Simulation summary

conversion of one adsorbed C2H2 to 2 adsorbed CH species on the rhodium (111) surface precovered by CO at an areal density of 6.0 per nm², 1.01 nm² surface supercell / RPBE//rev-vdW-DF2 (remark: not checked against measurements) / reaction energy (each species adsorbed separately): -0.38 eV
a-InGaZnO4 (cooling rate 3 K/ps), O atom (bonded to 2 In, 1 Ga and 1 Zn; 2.88 Å from the defect) at an O vacancy (charge 0; the missing O was bonded to 2 In and 1 Ga; nearest metals Ga at 1.6 Å, In at 1.8 Å, In at 2.4 Å, Ga at 3.3 Å and Zn at 3.4 Å) / DFT (r2SCAN) (remark: not checked against measurements; a learned potential made the glass; with the core hole its sign may differ) / initial-state O 1s binding-energy shift (relative to its element's mean in the defect-free film): 0.18 eV / initial-state O 1s binding-energy shift (relative to the same atom without the defect): 0.00 eV
reaction TiCl4(g) + 7/2 [AlI3]2(g) + 13/2 H2(g) → Al3Ti(s) + 4 AlClI2(g) + 13 HI(g) / CCSD(T) with measured sublimation enthalpies and rev-vdW-DF2's formation energy of the solid / reaction enthalpy at 298 K: 14.50 eV
solid-phase Rh(acac)3 (acac = acetylacetonate), hypothetical P21/c molecular crystal with 4 formula units in the primitive cell, packing taken from the Cr analog / PBE0-D4//rev-vdW-DF2 (remark: the same calculation in rev-vdW-DF2 missed its lab check on differences between like compounds; melting and decomposition are ignored; this method overstates metal-organics' vapor pressures, on average over tenfold) / log10 of the vapor pressure in Pa (25 °C): -3.5 / log10 of the vapor pressure in Pa (100 °C): 1.1 / log10 of the vapor pressure in Pa (150 °C): 3.1 / log10 of the vapor pressure in Pa (200 °C): 4.8 / sublimation temperature at a vapor pressure of 1 Torr: 397 K
amorphous SiBCN with 8% H (modelled as Si28B24N54C8H10), reaction Si-C + H2 → Si-H + H-C of one molecule with one Si-C bond, at one 1.77 Å bond picked for a low transition state and for a low product, with the attacked Si bonded to 2 N and 1 C, and the leaving C to 1 B and 2 Si at angles of 110° and 117° to the bond, before the molecule comes / r2SCAN+rVV10 (remark: the glass is a bond-switching model) / Bader charge of the attacked Si: 2.78 e / Bader charge of the leaving C: -2.62 e
monoclinic HfZrO4 (HZO) [Pc], point defect B(i), atomically ordered alloy, minimum-energy site along the migration pathway / DFT-PBEsol (remark: a rival form or path lies close; not checked against measurements) / relaxation volume (charge +3, Fermi level at the valence band top): 7.9 Å³ / relaxation volume (charge +3, Fermi level at the conduction band bottom): 14.6 Å³
H/Si0.25Ge0.75(001)-(2×1) (covered except at the reacting site), band of the antisymmetric Si-H stretch of SiH3 bonded to Si (4 modes per cell) at the reacting site after the step Si2H6(g) → SiH3* + SiH3* (at the two atoms of one dimer (bare Si and bare Si)), 2.5 nm² supercell / DFT-PBEsol (remark: not checked against measurements; the product may have lower forms; rough, from few k-points) / infrared intensity (per cell, summed over both in-plane directions): 330 km/mol
Si(001)-2x1:H, neutral C atom on Si's site, surface cell area 2.36 nm² / rev-vdW-DF2//r2SCAN+rVV10 (remark: r2SCAN+rVV10 missed its lab check) / segregation energy from the ninth atomic layer to the top atomic layer (negative if favourable): -0.85 eV / segregation energy from the ninth atomic layer to the second atomic layer (negative if favourable): -0.46 eV / segregation energy from the ninth atomic layer to the third atomic layer (between the dimer rows) (negative if favourable): 0.39 eV / segregation energy from the ninth atomic layer to the third atomic layer (under a dimer row) (negative if favourable): -0.56 eV / segregation energy from the ninth atomic layer to the fourth atomic layer (between the dimer rows) (negative if favourable): 0.26 eV / segregation energy from the ninth atomic layer to the fourth atomic layer (under a dimer row) (negative if favourable): -0.41 eV
one V atom on free-standing monolayer h-BN with a four-atom hole (one N and its three neighbours) whose 6 rim atoms are replaced by O / RPBE on r2SCAN+rVV10 geometries (remark: the same calculation in r2SCAN+rVV10 missed its lab check) / binding energy (at its deepest site, against the free atom, positive if bound): 0.21 eV / energy relative to the free atom (at the transition state for passing through): 0.08 eV / energy relative to an adatom on the pristine sheet (at its deepest site): 0.07 eV / energy relative to an adatom on the pristine sheet (at the transition state for passing through): 0.36 eV
aqueous oxidation of the Si-Si bond of Si(AsH2)(SiH3)(OH)-SiH3 (a cluster model of silicon with arsenic) by H2O2, 3 additional explicit water molecules, 1 M etchant, stepwise oxidation / ωB97M-V/C-PCM//B3LYP-D4 (remark: this method missed its lab check) / Gibbs energy of the reactant complex relative to the separated reactants (25 °C): 29.0 kJ/mol / Gibbs energy of the intermediate relative to the separated reactants (adduct, 25 °C): 81.7 kJ/mol / Gibbs energy of the second transition state relative to the separated reactants (Si-O forms, Si-Si breaks, O-O breaks and H transfer, 25 °C): 110.6 kJ/mol / Gibbs energy of the product complex relative to the separated reactants (25 °C): -504.6 kJ/mol
anatase TiO2:Sc,F (1 Sc replacing Ti, 1 F replacing O, 8-formula-unit cell), lowest arrangement found, stress-free, space group Cmm2 / r2SCAN+rVV10 (remark: not checked against measurements) / share of O in the valence band edge: 0.95 / share of Ti in the conduction band edge: 0.98
silylated alpha-cristobalite SiO2 (101) surface, 2.4 O-SiMe3 and 2.4 OH per square nanometer, etch step (*O)Si(CH3)3 + SF4(g) → (*O)SiF(CH3)2 + CH3(SF3)(g) (SF4 replacing CH3), surface unit cell of 1.63 nm² / r2SCAN+rVV10 (remark: not checked against measurements) / adsorption energy before reaction (negative if bound): -0.34 eV / reaction energy (from the separated reactants to the separated products): -1.94 eV / reaction energy (from the separated reactants to the separated products, at the best site found): -2.17 eV / reaction energy (from the separated reactants to the adsorbed products, before desorption): -2.55 eV
bare Pt(111), inhibitor layer of ethanol (bound by EtOH → C2H5O* + ½ H2), 1.67 nm² cell / r2SCAN+rVV10 (remark: this method missed its lab check on layers' densities and losses) / saturation coverage (until sites run out or further molecules gain over 0.5 eV less than the first): 4.2 molecules per nm²
SnH + H⁺ + 2e⁻ channel in the electron ionization of gas-phase SnH2 / B2GP-PLYP-D3(BJ)//ωB97X-D3(BJ) (remark: not checked against measurements) / thermochemical threshold energy at 0 K: 16.07 eV
hexagonal TiB2 (titanium diboride) [P6/mmm], point defect H(i), most stable position, H coordination: 1 B + 3 Ti / DFT (r2SCAN) / shortest H-B distance: 1.41 Å / shortest H-Ti distance: 1.80 Å / distance of H from the nearest ideal B site: 1.38 Å
gas-phase reaction GeMe3(nPr) → GeMe3 + nPr / PBE0-D3(BJ) / bond dissociation enthalpy at 298 K: 311.4 kJ/mol / reaction entropy at 298 K and 1 bar: 190 J/(mol K)
gas-phase dissociation InEt3 → InEt2 + C2H5 / B2GP-PLYP-D3(BJ)//ωB97X-D3(BJ) (remark: not checked against measurements) / bond dissociation energy at 0 K: 2.39 eV
GaN (wurtzite), Lu content 8.33% of cation sites, (0001) film, biaxial strain ε = +2%, one quasi-random cation arrangement in a Ga44Lu4N48 cell / r2SCAN+rVV10 (remark: not checked against measurements) / static permittivity perpendicular to c (at fixed strain): 10.45 / static permittivity along c (at fixed strain): 11.64
co-substituted Y_Al–O_N pair at the 180° (11-20) DW in wurtzite-phase AlN, armchair inversion domain boundary, charge state +1, defect pair at (0.333, 0.667, 0) and (-0.333, 0.333, 0) in the nonpolar parent cell, wall area 107 Å² per pair, wall kept planar during motion / r2SCAN+rVV10 (remark: not checked against measurements) / barrier for the same area of wall without the defect: 2.042 eV
amorphous Ga-Zn-O with Ga:Zn = 1:1, O atom (neighbours Ga at 1.83 Å (which has 3 O), Ga at 2.01 Å (5 O), Ga at 2.01 Å (5 O); 2.84 Å from the defect) at an O vacancy (charge +1; the missing O was bonded to 1 Ga and 2 Zn; nearest metals Ga at 1.6 Å, Zn at 1.8 Å, Zn at 2.3 Å, Ga at 3.1 Å and Ga at 3.5 Å) / LAK on r2SCAN geometries (remark: not checked against measurements; a learned potential made the glass; this form is never the stable one in HSE06) / isotropic ¹⁷O hyperfine coupling: -26.9 MHz / principal ¹⁷O hyperfine value (smallest in size): -17.0 MHz / principal ¹⁷O hyperfine value (middle in size): -17.5 MHz / principal ¹⁷O hyperfine value (largest in size): -46.3 MHz
S substituting for Mo at the coincidence interface of tetragonal MoSi2(110) with Si-terminated 3C-SiC(111), one solute atom per 0.71 nm², with SiC strained -2% and -2.3% to fit a 4:9 surface-cell match at 0.1° rotation / DFT-PBEsol (remark: not checked against measurements; an idealized interface, with no sites tried inside the SiC; the solute relaxes over 1 Å off that site) / segregation energy from a substitutional site in bulk MoSi2 (negative if bound) (most stable site): -3.55 eV
cubic NiAl (nickel monoaluminide) [Pm-3m], freestanding 0.74 nm (111) film, thickness 9 atomic layers, two Al-terminated surfaces, plus an ordered top-side H adlayer, areal density 7.1 at./nm², T = 300 K, I ∥ [10-1] / PBEsol on rescaled r2SCAN geometries (remark: not checked against measurements) / ballistic conductance per width: 6.74 G₀/nm / ballistic conductance per cross-sectional area: 0.702 ×10¹⁵ S/m² / ratio to the bulk's ballistic conductance per area: 0.681 / ratio to the bulk's conductivity (at the same constant relaxation time): 0.620 / ratio to the clean film's ballistic conductance (along the same crystal direction): 0.695
a-Al2O3/a-SiO2 interface with a nearby oxygen vacancy, interface 2, depth 5.4 Å into a-Al2O3, 2 aluminum neighbors / TASK (remark: one site in one model; a nearby site is lower; a lower state of another sort isn't counted; includes a wider rearrangement of the stack; not converged with the cell's size; a lower structure may be missing; the same calculation in HSE06 missed its lab check) / effective correlation energy U (charge +1): -1.19 eV
polar orthorhombic (Pca21) HfO2 with Ti on 25% of the cation sites, stress-free, one quasi-random Hf24Ti8O64 cell, uniform polarization reversal with oxygen crossing the cation planes, through Pbcm / HSE06 on r2SCAN+rVV10 geometries (remark: not checked against measurements) / switching barrier: 143.0 meV per formula unit